Simulation summary

elementary step cyclo[CH(O)CH2CHCHCHCH]* → cyclo[CCHCH2CH(O)CHCH]* + H* on the Ru(10-15) surface by optB88-vdW//rev-vdW-DF2 (remark: not checked against measurements) -> ΔE of reaction with adsorbates at infinite separation 0.24 eV
reaction Mo(N(CH3)2)2* + H* → Mo(N(CH3)2)* + HN(CH3)2* on Mo(111) by r²SCAN+rVV10//rev-vdW-DF2 (remark: this method puts whole depositions too far uphill) -> ΔE of reaction with adsorbates at infinite separation 0.77 eV